Computed values

Formula	Case	Method	Remark	Result
Ga-Zn-O in the amorphous phase (Ga:Zn at. ratio 1:2)	Zn atom (neighbours O at 1.97, 2.02, 2.03 and 2.10 Å; nearest metal Ga at 2.86 Å; 3.79 Å from the defect) at an O vacancy (charge +2; the missing O was bonded to 1 Ga and 3 Zn; nearest metals Ga at 2.1 Å, Zn at 2.4 Å, Zn at 2.4 Å, Zn at 2.6 Å and Zn at 3.3 Å)	HSE06 on r²SCAN geometries	such values missed their lab check; a learned potential made the glass; includes a lasting rearrangement of the glass	nuclear quadrupole coupling constant C_Q of ⁶⁷Zn 18.3 MHz; asymmetry η_Q of the quadrupole coupling tensor 0.67
Ga-Zn-O in the amorphous phase (Ga:Zn at. ratio 1:5)	Zn atom (bonded to 5 O; 3.17 Å from the defect) at an O vacancy with one H 2.4 Å away (charge -1; as H on metal; the missing O was bonded to 4 Zn; the metals nearest to the vacant site are Zn at 1.6 Å, Zn at 1.6 Å, Zn at 1.8 Å, Zn at 2.3 Å and Zn at 3.2 Å)	r2SCAN	such values missed their lab check; a learned potential made the glass; the structure isn't a minimum in HSE06; it may ionize in a larger cell; metals trap two of the electrons, and in HSE06 such forms are almost never as stable as charge +1	nuclear quadrupole coupling constant C_Q of ⁶⁷Zn -9.2 MHz; asymmetry η_Q of the quadrupole coupling tensor 0.65
In-Zn-O in the amorphous phase (In:Zn at. ratio 1:2)	Zn atom (neighbours O at 1.94, 1.99, 2.01 and 2.41 Å; H at 1.63 Å; nearest metal In at 2.95 Å; 1.63 Å from the defect) at an O vacancy with one H 2.6 Å away (charge -1; as H on metal; the missing O was bonded to 2 In and 1 Zn; the metals nearest to the vacant site are Zn at 1.7 Å, In at 1.7 Å, In at 1.9 Å, In at 3.2 Å and Zn at 3.7 Å)	LAK on r²SCAN geometries	such values missed their lab check; a learned potential made the glass; metals trap two of the electrons, and in HSE06 such forms are almost never as stable as charge +1	nuclear quadrupole coupling constant C_Q of ⁶⁷Zn -8.9 MHz; asymmetry η_Q of the quadrupole coupling tensor 0.71
In-Zn-O in the amorphous phase (In:Zn at. ratio 1:3)	Zn atom (bonded to 4 O at 1.90 to 1.98 Å), defect-free, melt-quenched sample 7	r²SCAN with semicore states	such values missed their lab check; a learned potential made the glass	nuclear quadrupole coupling constant C_Q of ⁶⁷Zn -14.7 MHz
amorphous In-Zn oxide (In:Zn = 1:5)	Zn atom (bonded to 3 O; to 4 O without the defect; 2.11 Å from the defect) at an O vacancy (charge 0; the missing O was bonded to 1 In and 3 Zn; nearest metals Zn at 1.3 Å, Zn at 1.5 Å, Zn at 2.1 Å, In at 2.6 Å and In at 3.4 Å)	LAK on r²SCAN geometries	such values missed their lab check; a learned potential made the glass; includes a lasting rearrangement of the glass	nuclear quadrupole coupling constant C_Q of ⁶⁷Zn 35.2 MHz
Ga-Zn-O in the amorphous phase (Ga:Zn at. ratio 1:1)	Zn atom (bonded to 4 O; 2.85 Å from the defect) at an O vacancy holding one H (charge +1; as H on metal; the missing O was bonded to 2 Ga and 1 Zn; nearest metals Ga at 1.8 Å, Ga at 1.9 Å, Zn at 2.6 Å, Zn at 2.9 Å and Ga at 3.3 Å)	HSE06 on r²SCAN geometries	such values missed their lab check; a learned potential made the glass	nuclear quadrupole coupling constant C_Q of ⁶⁷Zn 11.0 MHz
amorphous In-Ga-Zn oxide (In:Ga:Zn = 1:3:6)	Zn atom (bonded to 4 O; 3.49 Å from the defect) at an O vacancy (charge 0; the missing O was bonded to 1 Ga and 3 Zn; nearest metals Zn at 1.5 Å, Ga at 1.6 Å, Zn at 2.0 Å, Zn at 2.7 Å and Zn at 3.5 Å)	HSE06 on r²SCAN geometries	such values missed their lab check; a learned potential made the glass	nuclear quadrupole coupling constant C_Q of ⁶⁷Zn 24.7 MHz